{"formula": "Ga3AsS3", "sg": "Cmc21", "xc": "r2SCAN+rVV10", "V/N [Å3/atom]": 22.2}
{"formula": "GeTe5Zn4 (152)", "sg": "Imm2", "xc": "r2SCAN+rVV10", "E_surf [J/m2]": 0.33}